Computed values

Compound; Method; Remark; Rate constant k(400 °C) per path for terrace hops [s⁻¹]
a single Pd adatom at an A step (with a square microfacet) of Au(111); transition-state theory on PBEsol with r²SCAN+rVV10's prefactor; "the same calculation in r2SCAN+rVV10 missed its lab check on barriers; only a scale, as the barrier is under 3 kT"; 1.2e+11